Within r²SCAN+rVV10, the reaction O-Pd(acac)* + N2H4 → O-Pd(NHNH2)* + Hacac (co-reactant's ligand exchange; following O-H* + Pd(acac)2 → O-Pd(acac)* + Hacac; the grafted Pd is bonded to one O and one OH of the surface) on α-cristobalite SiO2(101) at a hydroxyl coverage of 4.9 nm⁻² (one OH per silanol Si) (1.63 nm² cell) is found to have a zero-point vibrational energy (ZPVE) correction to the barrier from the adsorbed state of -0.10 eV, a change in zero-point energy from the separated reactants to the transition state of 0.03 eV and a ZPE contribution to ΔE_rxn (separated products relative to separated reactants) of 0.02 eV.